Calculated properties

ordered Mg0.25Cd0.25Hg0.5Te (P-42m, tetragonal) | revTPSS | orientationally averaged effective hole mass (harmonic average) 0.128 m0